crystal  space group  system  functional  remark  result
perfect crystal of bcc Mo  -  pulled normal to (111) at 0 K with the lateral lattice held and no shear, in its smallest cell, which allows no slip  RPBE  not checked against measurements  theoretical strength σ_th (maximum normal stress in tension) 40.3 GPa
GaN  P6_3mc, hexagonal  ordered Sc-for-Ga substitution (1 per 4 Ga sites), wurtzite phase, neutral Ga3ScN4 cell with P3m1 symmetry, Sc ordered in complete (0001) layers, under uniaxial tensile stress along [0001]  DFT-PBEsol  not checked against measurements; earlier instabilities weren't tested  ideal tensile strength (first maximum of the true stress) 29.7 GPa; critical engineering strain ε_c at peak tensile stress 15 %; change in ideal tensile strength relative to the pure host -11.5 %